[rev-vdW-DF2] decomposition of surface-bound N2O to surface-bound NO and N on Ir(111) with 9.7 coadsorbed O atoms per nm², surface cell area 1.03 nm² (remark: this method missed its lab check on clean surfaces' barriers; the layer rearranges into a higher form than its reference, and a lower one may exist; the search may have missed a lower arrangement of the layer; it binds differently on the clean surface): coverage-induced shift of the transition-state energy from its clean-surface value, both relative to the gas phase = 1.40 eV
[rev-vdW-DF2] reaction Mo((CH3)3CN)2(N(CH3)2)2* → Mo((CH3)3CN)2(N(CH3)2)* + N(CH3)2* on Mo(110) precovered with 5.7 CH3 per nm², surface cell area 1.75 nm² (remark: this method missed its lab check on clean surfaces' barriers; the saddle has no imaginary mode on a rigid slab; getting through the layer probably has a higher barrier; it binds differently on the clean surface): coverage-induced shift of the transition-state energy from its clean-surface value, both relative to the gas phase = 3.69 eV
[rev-vdW-DF2] reaction Rh(acac)(CO)2* → Rh(CO)2* + acac* on Rh(211) precovered with 1.7 acac per nm², 1.78 nm² cell, acac: acetylacetonate (remark: this method missed its lab check on clean surfaces' barriers; it binds differently on the clean surface): coverage-induced shift of the transition-state energy from its clean-surface value, both relative to the gas phase = 1.21 eV
[RPBE//rev-vdW-DF2] dissociation of adsorbed HCOOH into adsorbed HCOO and H on Ru(10-15) at an EtCp precoverage of 1.8 nm⁻², surface cell area 1.69 nm² (remark: the clean surface's cell may differ in width): coverage-induced shift of the transition-state energy from its clean-surface value, both relative to the gas phase = 0.15 eV